Computed values

AgCaLaMg (P4mm, #99) was studied in r2SCAN meta-GGA, where its a-axis length equals 3.806 Å, its c-axis length equals 7.947 Å, its density equals 4.487 g cm⁻³ and its average nearest-neighbor distance equals 3.286 Å.
C$_{4}$HfSiZr$_{2}$ (P3m1, #156) was studied in r2SCAN meta-GGA, where its a-axis length equals 3.461 Å, its c-axis length equals 11.44 Å, its density equals 6.119 g cm⁻³, its average nearest-neighbor distance equals 2.074 Å, its smallest first-neighbour distance of silicon equals 1.890 Å and its longest Si bond length in the first coordination shell equals 2.078 Å.
Within r2SCAN meta-GGA, O$_{6}$PbSnSr$_{2}$ (P2$_{1}$/c, #14) is found to have an a-axis length of 5.800 Å, a b-axis lattice constant of 5.871 Å, a c-axis length of 10.06 Å, a density of 7.080 g cm⁻³, an average nearest-neighbor distance of 2.165 Å and a conventional unit cell angle β of 125.1 degrees.
Au$_{6}$MgPd (I4/mmm, #139) was studied in r2SCAN meta-GGA, where its a-axis length equals 4.018 Å, its c-axis length equals 16.90 Å, its density equals 15.97 g cm⁻³ and its average nearest-neighbor distance equals 2.843 Å.